Computed values

We ran rev-vdW-DF2 on an ordered monolayer of the thiol C6H6S (R-SH → RS* + ½ H2, R = phenyl) on clean Ru(0001) (packing density 4.54 molecules/nm², 2 per supercell) (remark: not checked against measurements) and found that its SAM formation energy per molecule vs the unfunctionalized surface and gas-phase precursor (negative if exothermic) is -2.43 eV, its monolayer formation energy per unit area from the uncoated surface and the gas (negative if favourable) is -11.0 eV/nm² and its substrate workfunction (WF) before SAM deposition is 5.33 eV. When Ir [Fm-3m] (under (001)[100] shear, all other stress components relaxed) is calculated with r²SCAN, the lowest vibrational frequency of a small supercell strained 7% in shear (rigid translations removed, imaginary shown as negative) is 2.35 THz and the lowest vibrational frequency of a small supercell strained 10.5% in shear (rigid translations removed, imaginary shown as negative) is 1.19 THz.